Computed values

r2SCAN+rVV10//rev-vdW-DF2 run on elementary step *SiH3N(C(CH3)(NCH(CH3)2))(CH(CH3)2) → *SiH3 + *iPr-amd on the Si termination of CoSi2(111), iPr-amd: N,N'-diisopropylacetamidinate (remark: the same calculation in rev-vdW-DF2 missed its lab check; a lower, chelated state may have been missed) finished: activation energy (Ea) relative to the adsorbed reactant state = 0.82 eV
rev-vdW-DF2 run on the reaction BH2I* → BHI* + H* on Mo(111) (remark: this method missed its lab check; the path may rise further; only an estimate, as no saddle converged; a reactant or product has no intact minimum; further bonds break past the saddle) finished: activation energy (Ea) relative to the adsorbed reactant state = 0.04 eV
r2SCAN+rVV10//rev-vdW-DF2 run on bond scission RuCl4* → RuCl3* + Cl* on Ru/Si-terminated CsCl-structure RuSi(110) bearing 4.1 coadsorbed N(CH3)2 per nm², 0.97 nm² cell (remark: the same calculation in rev-vdW-DF2 missed its lab check on clean surfaces' barriers; the surface itself rearranges; the layer rearranges into a higher form than its reference, and a lower one may exist; an adsorbed state may be short-lived; the saddle has no imaginary mode on a rigid slab; may be bound too weakly, as this method favours another spin) finished: activation energy (Ea) relative to the adsorbed reactant state = 0.54 eV
RPBE//rev-vdW-DF2 run on SiH3N(CH3)2* → SiH2N(CH3)2* + H* on Si-terminated C54-TiSi2(111) (8.8 preadsorbed Si/nm²), 1.36 nm² cell (remark: the reactant is unbound in this method, so this means little) finished: activation energy (Ea) relative to the adsorbed reactant state = 0.69 eV
optB88-vdW//rev-vdW-DF2 run on reaction HfCp2N* → HfCpN* + (Cp)* on Hf/N-terminated HfN(100) (remark: the same calculation in rev-vdW-DF2 missed its lab check; an adsorbate's ring lies on the surface, and has nearly left its metal) finished: activation energy (Ea) relative to the adsorbed reactant state = 0.33 eV
r2SCAN+rVV10//rev-vdW-DF2 run on the reaction NiCp(NO)* → Ni(NO)* + (Cp)* on Ni-terminated δ-Ni2Si(100) (axes b < a < c) precovered with 2.9 N(CH3)2 per nm², 1.05 nm² cell (remark: the same calculation in rev-vdW-DF2 missed its lab check on clean surfaces' barriers; the layer rearranges into a higher form than its reference, and a lower one may exist; an adsorbate's ring lies on the surface, and has nearly left its metal; the barrier may be too high, as the path starts above the reactants' lowest state; a lower path, on which other bonds change too, may exist) finished: activation energy (Ea) relative to the adsorbed reactant state = 1.39 eV
rev-vdW-DF2 run on the reaction NiCl2* → NiCl* + Cl* on Al/Ni-terminated NiAl(110) precovered with 5.3 C2H5 per nm², 0.94 nm² cell (remark: this method missed its lab check on clean surfaces' barriers; the layer rearranges into a lower form than its reference; the layer has a lower arrangement that the search missed; the saddle has no imaginary mode on a rigid slab; counts from the reactant's rearranged layer; the top may be too high, as its layer is in a higher form than the reactant's) finished: activation energy (Ea) relative to the adsorbed reactant state = 0.37 eV
optB88-vdW//rev-vdW-DF2 run on dissociation of adsorbed Al(CH3)3 into adsorbed Al(CH3)2 and CH3 on mixed Al/Rh-terminated RhAl(110) precovered with 15.8 aluminum atoms per nm², 1.01 nm² cell (remark: the same calculation in rev-vdW-DF2 missed its lab check on clean surfaces' barriers; the surface itself rearranges) finished: activation energy (Ea) relative to the adsorbed reactant state = 0.08 eV, ETS − E(separately adsorbed products) = 0.25 eV, saddle-point energy with respect to the gaseous reactant = -1.10 eV
RPBE//rev-vdW-DF2 run on Al(acac)(CH3)* = Al(CH3)* + acac* on Ni2Al3(10-11) (Al-terminated), acac: acetylacetonate (remark: the barrier may be too low, as DFT didn't follow the whole path; DFT didn't follow the whole path) finished: activation energy (Ea) relative to the adsorbed reactant state = 0.86 eV
r2SCAN+rVV10//rev-vdW-DF2 run on reaction Cu(P(CH3)3)(acac)* → Cu(acac)* + P(CH3)3* on Al-terminated θ-CuAl2(001) precovered with 15.9 Al per nm², 1.83 nm² cell, acac: acetylacetonate (remark: the same calculation in rev-vdW-DF2 missed its lab check on clean surfaces' barriers; an adsorbed state may be short-lived) finished: activation energy (Ea) relative to the adsorbed reactant state = 0.53 eV
rev-vdW-DF2 run on the reaction Rh(EtCp)(cod)* → Rh(cyclo[CCH2CH2CHCHCH2CH2CH])(EtCp)* + H* on Rh(100), cod: 1,5-cyclooctadiene (remark: this method missed its lab check; an adsorbed state has a lower form, perhaps behind a barrier; the path may rise further; only an estimate, as no saddle converged; further bonds break past the saddle) finished: activation energy (Ea) relative to the adsorbed reactant state = 0.11 eV
r2SCAN+rVV10//rev-vdW-DF2 run on reaction Ir(MeCp)(cod)* → Ir(MeCp)* + cod* on Ir(111) precovered with 5.0 O per nm², 1.61 nm² cell, cod: 1,5-cyclooctadiene (remark: the same calculation in rev-vdW-DF2 missed its lab check on clean surfaces' barriers; the barrier may be too high, as the path starts above the reactants' lowest state; DFT didn't follow the whole path) finished: activation energy (Ea) relative to the adsorbed reactant state = 2.09 eV, saddle-point energy with respect to the gaseous reactant = 0.24 eV
optB88-vdW//rev-vdW-DF2 run on SiH4(a) → SiH3(a) + H(a) on Si-terminated t-MoSi2(112) predosed to a coverage of 16.9 F atoms/nm², 1.24 nm² cell (remark: the same calculation in rev-vdW-DF2 missed its lab check on clean surfaces' barriers; the surface itself rearranges; the layer has a lower arrangement that the search missed; the layer rearranges into a higher form than its reference, and a lower one may exist; may include a further rebuilding of the surface) finished: activation energy (Ea) relative to the adsorbed reactant state = 1.73 eV
rev-vdW-DF2 run on Al(CH3CH(CH2)CH3)3Cl* → Al(CH3CH(CH2)CH3)3* + Cl* on the Al-terminated D0₂₃ ZrAl3(110) surface (remark: this method missed its lab check; a reactant or product has no intact minimum) finished: activation energy (Ea) relative to the adsorbed reactant state = 0.41 eV
RPBE//rev-vdW-DF2 run on N2H4* → NH2NH* + H* step on the (10-15) facet of Ru precovered with 1.2 DMBD per nm², 1.69 nm² cell, dmbd: 2,3-dimethylbutadiene finished: activation energy (Ea) relative to the adsorbed reactant state = 0.74 eV, ETS − E(separately adsorbed products) = 1.17 eV
r2SCAN+rVV10//rev-vdW-DF2 run on dissociation of adsorbed Al(CH3)2Cl into adsorbed Al(CH3)Cl and CH3 on Al-terminated Al3Ta(110) with 7.2 preadsorbed Br atoms per nm², 1.4 nm² cell (remark: the same calculation in rev-vdW-DF2 missed its lab check on clean surfaces' barriers; the surface itself rearranges; the layer rearranges into a lower form than its reference; the barrier may be far too high, as the path may not begin at the reactant's lowest pose; counts from the reactant's rearranged layer; the top may be too high, as its layer is in a higher form than the reactant's; may include a further rebuilding of the surface) finished: activation energy (Ea) relative to the adsorbed reactant state = 1.32 eV